{"compound": "TiSi2", "space_group": "Fddd", "system": "He trapped at a vacancy of Ti, He next to 10 Si and 4 Ti", "method": "r2SCAN", "shortest helium-silicon distance [Å]": 2.50, "shortest helium-titanium distance [Å]": 3.23, "off-center displacement of He from the vacancy at the nearest ideal Ti site [Å]": 0.00}